Computed values

With r2SCAN meta-GGA, we obtain for Cu5In [C2/m] an average DOS within approximately ±0.2 eV of the Fermi level of 0.299 states/eV per atom. Calculations on rhombohedral LaYBi2 [No. 166] (biaxial ε∥ = -1%, (10-10) plane) with rev-vdW-DF2 yield an average DOS within approximately ±0.2 eV of the Fermi level of 0.153 states/eV per atom and an avg. Fermi velocity vF of 5.594 10⁵ m/s. Calculations on Zr2VSi2Ge [Cmmm] with DFT (PBEsol) yield an average DOS within approximately ±0.2 eV of the Fermi level of 0.755 states/eV per atom, a DOS spin polarization near EF of 12.72 % and a highest spin magnetic moment among all atomic sites of 0.536 μB. Calculations on Al3PBi2 [P3m1] with DFT-LDA yield an average DOS within approximately ±0.2 eV of the Fermi level of 0.048 states/eV per atom.